r²SCAN gives Zn3B7O13F (R3c) (at 300 K) an a-axis phonon thermal conductivity κph of 5.0 W/m·K, a lattice thermal conductivity κl in the b direction of 5.0 W/m·K and a lattice thermal conductivity along the c axis of 6.1 W/m·K.
r2SCAN+U gives monoclinic magnesium iron chromium oxide (MgFeCr₄O₈) (Cm) (T = 300 K) an a-axis phonon thermal conductivity κph of 22 W/m·K, a lattice thermal conductivity κl in the b direction of 22 W/m·K and a lattice thermal conductivity along the c axis of 23 W/m·K.
r²SCAN predicts that hexagonal HoPtSn intermetallic (P6̄2m) has a compressive thermal stress along a per unit temperature rise in a fixed cell at room temperature of 4.0 MPa/K, a temperature derivative of thermal pressure in the b direction at room temperature of 4.0 MPa/K and a c-axis thermal pressure coefficient at room temperature of 3.9 MPa/K.
r2SCAN+rVV10 gives orthorhombic cesium phosphide (CsP₇) (Pbcm) (T = 300 K) a phonon thermal conductivity (κph) of 1.0 W/m·K, a lattice thermal conductivity κl in the absence of isotopic disorder of 1.0 W/m·K, a lattice thermal conductivity at a grain size of 100 nm of 0.95 W/m·K, a lattice thermal diffusivity αL of 0.77 mm²/s, a constant-volume volumetric heat capacity ρc_v of 1.36 MJ/(m³ K) and an anharmonic linewidth/frequency (heat-capacity-weighted, %) of 2.2.